Calculated properties

Compound	Symmetry	System	Method	Remark	Average electron effective mass [m₀]
Cd4TeS3	P-43m	+2.4% uniaxial strain along [111]	PBE	-	0.09
CaCdMg$_2$Se$_4$	No. 8	biaxially strained by +1% in the (001) plane	r2SCAN	-	0.22
ordered W$_{0.75}$Mo$_{0.25}$Se$_2$	No. 187	external pressure of 8 GPa	GFN1-xTB (tight binding)	-	0.48
Hf$_2$Li$_6$O$_7$	No. 15	under biaxial strain of +3% in the (001) plane, other dimensions fixed	PBE	-	0.77
GaAl2P3	P3m1	-	PBEsol	-	0.33
Ga$_2$Zn$_4$O$_7$	No. 194	-	revTPSS	-	0.17
GaAl2N3	P3m1	+3% uniaxial strain along [0001]	PBE+D3	-	0.24
Sr3CaHF7	Amm2	-	revPBE+D3(BJ)	-	1.47
ScGa2AlO6	R3	+2.4% uniaxial strain along [0001], other dimensions held	PBEsol	-	0.36
Ga3AlN4	Pm	-	PBEsol	-	0.21
VReS4 (vanadium rhenium sulfide)	-	nanosheet, ε_biax = +1% in plane	GLLB-SC	-	0.50
ZnMgSSe	No. 156	under biaxial strain of +3% in the (0001) plane, other dimensions fixed	PBE	-	0.16
AlInO$_3$	No. 155	-	PBE	-	0.26
Al$_3$InZn$_2$O$_8$	No. 166	shear strain of +1.2% between the [1$\bar{1}$00] and [0001] directions	PBEsol	-	0.30
ordered W$_{0.25}$Mo$_{0.75}$S$_2$	No. 25	under biaxial strain of +1.5% in the (010) plane, other dimensions fixed	GFN1-xTB (tight binding)	doubtful: it relaxed to a cell whose proportions differ from the given one's by over 8%	0.79
SrPbTi2O6	I-42m	-	PBEsol+U	doubtful	0.69
ordered Ge$_{0.5}$Si$_{0.5}$O$_2$	No. 150	external pressure of 6 GPa	BLYP	-	0.54
ordered Sc$_{0.75}$In$_{0.25}$N	No. 11	uniaxial [100] strain of +1.5%, laterally clamped	SCAN	-	0.45
GaSc$_3$O$_6$	No. 146	external pressure of 8 GPa	LDA	-	1.86
ordered Ge$_{1.5}$Si$_{1.5}$N$_4$	No. 174	biaxially strained by +1.2% in the (0001) plane	PBE	-	0.35
ordered CdSe$_{0.25}$Te$_{0.75}$	No. 156	biaxially strained by +2% in the (0001) plane	PW91	-	0.05
ordered In$_{0.75}$Ga$_{0.25}$S	No. 156	-	revPBE+D3(BJ)	-	0.17
InNaO$_2$	No. 166	under biaxial strain of +2.4% in the (0001) plane, other dimensions fixed	GLLB-SC	-	0.37
SnCdMgGeO$_6$	No. 146	biaxially strained by +1.5% in the (0001) plane	GLLB-SC	-	0.28